{"formula": "CuY2Te", "case": "(010) thin film, ≈11-Å-thick layer, indices in the ordered crystal's lattice basis", "xc": "GAM", "electron work function [eV]": 4.10}
{"formula": "Sc3FeRu2Si3", "sg": "Amm2", "xc": "LDA", "formation enthalpy [eV atom⁻¹]": -0.89}